An O atom (neighbours Zn at 1.86 Å (which has 3 O), In at 2.15 Å (6 O), In at 2.17 Å (6 O), In at 2.31 Å (5 O); 2.54 Å from the defect) at an O vacancy (charge 0; the missing O was bonded to 2 In, 1 Ga and 1 Zn; nearest metals Ga at 1.7 Å, In at 2.1 Å, In at 2.4 Å, Zn at 2.7 Å and Zn at 2.9 Å) in amorphous InGaZnO_x (In/Ga/Zn molar ratio 2/1/3) (convolved with a 1 eV broadening function, energies calibrated on the observed peak of ZnO) was studied in r2SCAN with half a core hole (remark: not checked against measurements; a learned potential made the glass; it may ionize in a larger cell), where its peak absorption cross section at the oxygen K edge (1st peak out of 3) equals 1.34 Mb, its X-ray absorption cross-section σ at the 2nd of 3 O K-edge peaks equals 0.74 Mb and its σ_peak (O K-edge XAS, peak 3 of 3) equals 0.73 Mb.
An O atom (bonded to 2 Ga and 1 Zn; 3.66 Å from the defect) at interstitial H (charge +1; as a hydroxyl; nearest metals Zn at 2.3 Å, Ga at 2.4 Å, Zn at 2.5 Å, Ga at 2.7 Å and Ga at 3.2 Å) in amorphous GaZnO_x (Ga/Zn = 2/1) was studied in HSE06 on r2SCAN geometries (remark: such values missed their lab check; a learned potential made the glass; includes a lasting rearrangement of the glass), where its electric quadrupole coupling constant C_Q of the O-17 nucleus equals 4.80 MHz.
Within B2GP-PLYP-D3(BJ)//ωB97X-D3(BJ), the gas-phase dissociative electron attachment e⁻ + Ti(CH2tBu)Cl3 → TiCl3 + CH2tBu⁻ (remark: not checked against measurements) is found to have a reaction threshold energy from thermochemistry at 0 K of 2.28 eV.
Within r2SCAN+rVV10, the reaction Ge-Ge + CH3OH → Ge-OCH3 + H-Ge of one molecule with one Ge-Ge bond in GeSe glass (reaction at one typical bond 2.47 Å long, with 2 Se and 2 Ge around the attacked germanium and 2 Se and 2 Ge around the outgoing one, whose remaining bonds lie 91°, 102° and 151° from the reacting bond) (remark: this method missed its lab check on reaction energies; a learned potential made the glass; other bonds change too) is found to have an overall reaction energy from the free gas molecule and guest-free glass to the product (negative if downhill) of 1.59 eV.